DFT results

1. RhAl (Pm-3m), (111) surface, 15.5 Å slab, with a stepped cut in a cell of 4.21 × 7.29 Å, for the outermost Rh atom: r²SCAN Bader charge -1.54 e, shortest Rh-Al distance 2.372 Å
2. [Ni(C2H4O7P2)(H2O)4]2− in water, octahedral, triplet, ligand bound by 2 phosphoryl O, protonated at alcohol O; ligand, in any protonation state: 1-hydroxyethane-1,1-diphosphonate: B3LYP-D4/C-PCM with no outer waters highest harmonic wavenumber 3823 cm-1
3. amorphous In-Ga oxide (In:Ga = 1:5), Ga atom (bonded to 4 O at 1.85 to 1.89 Å) (the higher in coupling of 2 such), defect-free, quenched sample 2: HSE06 on r2SCAN geometries (remark: such values missed their lab check; a learned potential made the glass) quadrupole coupling C_Q of ⁷¹Ga 21.5 MHz
4. underdense amorphous InGaZnO4 of density 5.53 g/cm³, O atom (neighbours Ga at 1.85 Å (which has 4 O), Ga at 1.89 Å (4 O), Zn at 2.03 Å (4 O); 2.53 Å from the defect) at an O vacancy (charge +2; the missing O was bonded to 1 In, 1 Ga and 1 Zn; nearest metals Zn at 2.4 Å, In at 2.5 Å, Ga at 2.7 Å, Zn at 3.0 Å and In at 3.2 Å): HSE06 ΔSCF on r2SCAN geometries (remark: not checked against measurements; a learned potential made the glass; without the cell's charged background, about 0.2 eV higher per unit of positive charge) core-level O 1s binding-energy shift (relative to its element's mean in the defect-free film) 1.38 eV
5. pseudomorphic vanadium on osmium (0001): rev-vdW-DF2 (remark: the same calculation in r2SCAN+rVV10 missed its lab check on wetting; the program warned about an electronic state) binding energy per atom of the first monolayer against free atoms (positive if bound) 5.61 eV
6. amorphous InGa3Zn2O8 capped with amorphous HfO2, O atom (bonded to 4 Hf at 2.11 to 2.33 Å; 6.0 Å into the amorphous HfO2 from the interface) in a stack: HSE06 (remark: one small model of the interface) intrinsic-atomic-orbital (IAO) charge of O (ground state) -0.80 e
7. tetragonal ZrAl3 (I4/mmm), Zr_Al-V_Al pair, tetragonal D0₂₃ phase, Pearson symbol tI16: GGA-PBEsol (remark: not checked against measurements) binding energy (positive if they attract) (Al vacancy and Zr on Al's site) 0.11 eV
8. interstitial C at the (131) twin boundary in C54 TiSi2, one solute atom per 0.73 nm², with a the shortest axis and c the longest: GGA-PBEsol (remark: not checked against measurements) Rice-Wang change in the work of separation per solute atom (negative if embrittling) (solute at its most stable site on either fracture surface) 0.12 eV
9. N-doped amorphous In-Ga-O (one N_O, In:Ga = 3:1), mean across sites, E_F at CBM, reservoirs ½N2 and ½O2: HISS (remark: a learned potential made the glass; not checked against measurements, and a related check on crystals missed) formation energy (charge +1) 5.67 eV, formation energy (charge -1) 3.90 eV
10. the gas-phase reaction Sr(acnac)2 → Sr(acnac) + acnac, acnac: 4-methylamino-3-penten-2-onato: a collision-limit estimate on PBE0-D3(BJ) (remark: not checked against measurements) log10 of an upper bound on the high-pressure rate constant in s⁻¹ (200 °C) -26.5, log10 of an upper bound on the high-pressure rate constant in s⁻¹ (300 °C) -18.4, log10 of an upper bound on the high-pressure rate constant in s⁻¹ (400 °C) -12.6
11. (010)-oriented β-Ga2O3 with a hydroxylated surface (terminal OH: 5.8 × 10¹⁴ cm⁻², bridging OH: 5.8 × 10¹⁴ cm⁻²), surface O atom (bonded to H and Ga, and to Hf of the adsorbate; accepting an H bond from O; 0.7 Å below the adsorbate-free surface's top heavy atom) beside the adsorbed product of the step O-H* + Hf(NMe2)4 → O-Hf(NMe2)3* + HNMe2, surface concentration Γ = 0.73 nm⁻²: r2SCAN on r2SCAN+rVV10 geometries (remark: the product may have lower forms) Bader charge of O (ground state) -1.30 e, Bader charge of O (with the core hole, counting its charge) -0.83 e
12. MoO(H2O)(NH2) on β-Mo2N(001) with both Mo and N atoms in the terminating layer: rev-vdW-DF2 net Bader charge on the adsorbate -0.54 e, work function change on adsorption (one adsorbate per 1.08 nm²) -0.78 eV, highest harmonic wavenumber of the adsorbate 3687 cm-1
13. perovskite SrTiO3:Hf (1 Hf_Ti per 4 f.u.), (110)-oriented film under 0% biaxial strain, space group P1: DD-PBE0 on r2SCAN+rVV10 geometries (remark: not checked against measurements; for one orientation of the dopants) calculated band gap 3.89 eV
14. dissociation of Ru(cyclo[CH2CHCHCHCHCH])* into Ru* and cyclo[CH2CHCHCHCHCH]* on the Al-terminated RuAl(100) surface: rev-vdW-DF2 (remark: DFT didn't follow the whole path) Ru-C distance in the transition state (breaking bond) 3.21 Å, magnitude of the transition state's imaginary frequency (rigid slab) 76 cm-1, net Bader charge on the adsorbate in the transition state -3.37 e, zero-point correction to the forward barrier -0.08 eV
15. Al(C2H5)Br2 surface species on an Al3Ti(110) slab with aluminum termination: detailed balance with unit sticking on RPBE//rev-vdW-DF2 (remark: the same calculation in rev-vdW-DF2 missed its lab check on binding energies; some starts fell apart, so it may be short-lived) log10 of the desorption rate constant in s⁻¹ (200 °C) 8.6, log10 of the desorption rate constant in s⁻¹ (300 °C) 10.2, log10 of the desorption rate constant in s⁻¹ (400 °C) 11.2
16. bare monoclinic ZrO2(-111), surface Zr atom (bonded to 6 O, and to O of the adsorbate; 1.3 Å below the adsorbate-free surface's top heavy atom) beside intact adsorbed iPrOH, coverage 0.75 per nm²: r2SCAN+rVV10 shortest bond length Zr-O 2.11 Å, longest bond length Zr-O 2.22 Å, bond length Zr-O (to the adsorbate) 2.25 Å
17. otherwise H-covered 4H-SiC(0001) with bilayer steps, reaction C2H4(g) → C2H4* (addition to dangling bonds; one C atom bonds to the bare site) at a bare C atom at a step's edge, a neighbouring C bears H, 2.62 nm² cell: rev-vdW-DF2//r2SCAN+rVV10 (remark: not checked against measurements) adsorption energy before reaction (negative if bound) -0.24 eV, reaction energy (from the separated reactants to the product) -0.41 eV
18. gas-phase dissociation GaH3(thf) → GaH2(thf) + H, thf: tetrahydrofuran: PBE0-D3(BJ)//ωB97X-D3(BJ) (remark: not checked against measurements) bond dissociation energy at 0 K 3.39 eV
19. gas-phase bond fission of SnFBr yielding SnF + Br: B2GP-PLYP-D3(BJ)//ωB97X-D3(BJ) (remark: not checked against measurements) bond dissociation energy at 0 K 3.49 eV
20. clean Si-Co-Si trilayer-terminated CoSi2(111), Zn atom (in CH3Zn; bonded to C, and to Co of the surface) of reacted ZnMe2 (split into CH3Zn (on Co) and CH3 (on Si)), surface concentration Γ = 0.91 nm⁻²: PBEsol ΔSCF on r2SCAN+rVV10 geometries (remark: its lab check passed, but had no case like this; its calibration, in a metal, may not carry over; other products may be lower) core-level Zn 2p3/2 binding energy (from the Fermi level, calibrated to one measured line) 1021.26 eV
21. clean Mo(110) surface, O atom (bonded to H and C, and to Mo of the surface; donating an H bond to O) of intact adsorbed acetylacetone (enol), surface concentration Γ = 0.89 nm⁻²: RPBE ΔSCF on r2SCAN+rVV10 geometries (remark: not checked against measurements) core-level O 1s binding-energy shift (relative to O bonded to H and C in gaseous Hacac, after adding the adsorbate-free surface's work function) -1.40 eV
22. isolated Ti_ad on H:Si(100)-(2×1) (one Si–H bond per dimer atom), surface reaction allowed: rev-vdW-DF2 (remark: the same calculation in r2SCAN+rVV10 missed its lab check; an atom lies within the surface; it reacts with the surface, and a lower structure may well be missing) binding energy against the free atom (positive if bound) 3.32 eV
23. appearance of F⁺ from gaseous HfF3(NH2) under electron impact (co-products: HfF2(NH2) + 2 e⁻): B2GP-PLYP-D3(BJ)//ωB97X-D3(BJ) (remark: not checked against measurements) thermochemical threshold energy at 0 K 24.28 eV
24. bond scission in a free InH2(OH2) molecule to form InH2 and H2O: ωB97M-V//ωB97X-D3(BJ) (remark: not checked against measurements) bond dissociation energy at 0 K 0.35 eV
25. gas-phase ligand exchange Ru(CH3)Cp(CO)2 + AlH3 → RuHCp(CO)2 + AlH2(CH3): ωB97M-V//ωB97X-D3(BJ) (remark: not checked against measurements) activation enthalpy at 298 K (from separated reactants, singlet path) 78.7 kJ/mol
26. Al2O3/SiO2 on a (001)-oriented silicon substrate, O atom (bonded to 4 Al at 1.77 to 2.02 Å; 2.7 Å into the amorphous Al2O3 from the SiO2/Al2O3 interface nearest the channel's lower face) in a stack: r2SCAN ΔSCF on HSE06 geometries (remark: atoms' shifts narrowly missed their lab check; one small model of the interface; includes this model's interface dipole) core-level O 1s binding-energy shift (relative to the mean line inside the amorphous SiO2 on the channel's upper face) -0.34 eV
27. D0a Ni3Ta, r²SCAN geometry, a < c < b setting: LAK ballistic conductance per area (across the (001) plane) 0.324 ×10¹⁵ S/m², ballistic conductance per area (across the (100) plane) 0.591 ×10¹⁵ S/m², ballistic conductance per area (across the (010) plane) 0.674 ×10¹⁵ S/m², ballistic conductance per area (across the (110) plane) 0.587 ×10¹⁵ S/m², ballistic conductance per area (across the (101) plane) 0.520 ×10¹⁵ S/m², ballistic conductance per area (across the (011) plane) 0.530 ×10¹⁵ S/m²
28. CH2CHCHC adsorbed on the Ni (111) facet: RPBE//rev-vdW-DF2 (remark: the same calculation in rev-vdW-DF2 missed its lab check) formation energy (against CH4(g) and H2(g)) 5.37 eV
29. amorphous InGa3Zn2O8 capped with amorphous Al2O3, O atom (bonded to 2 Al at 1.70 to 1.81 Å with an angle of 156°; 4.7 Å from the defect's centre; 3.7 Å into the amorphous Al2O3 from the interface) at an O vacancy (charge 0; 5.2 Å into the amorphous Al2O3 from the interface) in a stack: PBEsol ΔSCF on HSE06 geometries (remark: atoms' shifts narrowly missed their lab check; one small model of the interface) core-level O 1s binding-energy shift (relative to the same atom without the defect) 0.00 eV, initial-state part of the O 1s shift (relative to the same atom without the defect) 0.05 eV, final-state (screening) part of the O 1s shift (relative to the same atom without the defect) -0.05 eV
30. isolated neutral Al–Ru atom pair, lowest-energy spin-unrestricted solution found: scalar-relativistic r2SCAN net number of unpaired spins (1.2 Å apart) 1, net number of unpaired spins (1.3 Å apart) 1, net number of unpaired spins (1.4 Å apart) 1, net number of unpaired spins (1.5 Å apart) 1, net number of unpaired spins (1.6 Å apart) 1
31. aqueous cleavage of the Si-Si bond of Si(OH)3-SiH2CH3 (a cluster model of carbon-doped silicon) by OH⁻, microsolvated by 3 extra waters, 1 mol/L etchant, associative route: LC-ωPBE-D3(BJ)/SMD//B3LYP-D4 (remark: this method missed its lab check; B3LYP-D4 and ωB97M-V disagree, so the saddle may be misplaced) Gibbs energy barrier at 25 °C (largest rise from the reactants or any minimum reached first) 62.8 kJ/mol, log10 of the Eyring rate per bond in s⁻¹ (25 °C, 1 mol/L of etchant) 1.8
32. gas-phase reaction Sn(tBu)(NMe2)3 + NH3 → Sn(NH2)(NMe2)3 + isobutane: PBE0-D3(BJ) magnitude of the transition state's imaginary frequency 1378 cm-1, N-H distance in the transition state (breaking bond) 1.208 Å, Sn-C distance in the transition state (breaking bond) 2.836 Å, C-H distance in the transition state (forming bond) 1.527 Å, Sn-N distance in the transition state (forming bond) 2.192 Å